First-principles data

When Sn₂SeTe (Amm2, #38) ((001) in-plane biaxial strain of -3%) is calculated with DFT-LDA, the total energy per atom referenced to zero strain is 22.38 meV atom⁻¹ and the average in-plane stress (tensile positive) is -4.419 GPa. We ran PET-MAD-S 1.6 (machine-learned potential) on TlAlSe₂ (I4/mcm, #140) ((100) in-plane biaxial strain of +2.25%) and found that its total energy per atom referenced to zero strain is 5.924 meV atom⁻¹ and its average in-plane stress (tensile positive) is 1.529 GPa. We ran MACE-MPA-0 (machine-learned potential) on Ta₃W₂C₅ (Immm, #71) ((001) in-plane biaxial strain of +0.5%) and found that its total energy per atom referenced to zero strain is 1.075 meV atom⁻¹ and its average in-plane stress (tensile positive) is 3.127 GPa. When Al₆As₅Sb (P3m1, #156) ((0001) in-plane biaxial strain of +0.5%) is calculated with GFN1-xTB (tight binding), the total energy per atom referenced to zero strain is 0.415 meV atom⁻¹ and the average in-plane stress (tensile positive) is 0.606 GPa. When TaNbC₂ (R3̄m, #166) (+2% uniaxial strain parallel to [112̄0]) is calculated with PET-OMat-S (machine-learned potential), the total energy per atom referenced to zero strain is 5.322 meV atom⁻¹ and the uniaxial stress (+ tensile, − compressive) is 7.519 GPa. When ZnS (R3m) (+1.5% shear strain between [11-20] and [0001]) is calculated with Stillinger-Weber (force field), the total energy per atom referenced to zero strain is 0.286 meV atom⁻¹ and the τ is 0.307 GPa. We ran PET-MAD-S 1.6+D3(BJ) (machine-learned potential) on Nb₄As₃P (C2, #5) ((010) biaxial strain, ε∥ = +1.6%, ε⊥ = 0) and found that its total energy per atom referenced to zero strain is 10.66 meV atom⁻¹ and its average in-plane stress (tensile positive) is 6.190 GPa. We ran DFT (PBEsol) on NaMgAs (P4/nmm) (-0.75% biaxial strain in the (001) plane) and found that its total energy per atom referenced to zero strain is 0.604 meV atom⁻¹ and its average in-plane stress (tensile positive) is -0.565 GPa. We ran MACE-MPA-0+D3(BJ) (machine-learned potential) on Sn₃GeSi₂N₈ (Imm2, #44) (+3.38% shear deformation between [001] and [010]) and found that its total energy per atom referenced to zero strain is 5.511 meV atom⁻¹ and its τ is 4.758 GPa. We ran SevenNet-0+D3(BJ) (machine-learned potential) on β-gallium oxide (+3% axial strain along [010] at fixed cross-section) and found that its total energy per atom referenced to zero strain is 8.428 meV atom⁻¹ and its uniaxial stress (+ tensile, − compressive) is 8.124 GPa. When SmPd₂Ga₂ (I4/mmm, #139) ((110) biaxial strain, ε∥ = +2%, ε⊥ = 0) is calculated with SevenNet-l3i5 (machine-learned potential) (remark: doubtful: it relaxed to a cell whose proportions differ from the given one's by over 8%), the total energy per atom referenced to zero strain is 9.564 meV atom⁻¹ and the average in-plane stress (tensile positive) is 3.769 GPa. We ran PET-MAD-S 1.6 (machine-learned potential) on delta-AuSn (+2% axial strain along [112̄0] at fixed cross-section) and found that its total energy per atom referenced to zero strain is 2.965 meV atom⁻¹ and its uniaxial stress (+ tensile, − compressive) is 2.044 GPa.